First-principles data

When a free-standing (111) slab, 0.71 nm thick, of Al<sub>3</sub>Sc (scandium trialuminide) [Pm-3m, no. 221] (3 atomic layers, with 3.5 Cl atoms/nm² adsorbed in an ordered layer on the top face, 300 K, current along [1-21]) is calculated with RPBE on rescaled r2SCAN geometries (remark: not checked against measurements; for the clean film: very sensitive to the Fermi level), the ratio to the clean film's ballistic conductance (along the same crystal direction) is 1.04.
When a free-standing (001) slab, 0.59 nm thick, of TaAs (tantalum monoarsenide) [I4<sub>1</sub>md, no. 109] (4 atomic layers, unlike faces with the top one Ta-terminated, with 8.4 O atoms/nm² adsorbed in an ordered layer on the top face, 300 K, current along the less conductive in-plane <100> axis) is calculated with r²SCAN (remark: not checked against measurements; for the clean film: magnetic here, unlike the bulk, perhaps spuriously), the ratio to the clean film's ballistic conductance (along the same crystal direction) is 0.597.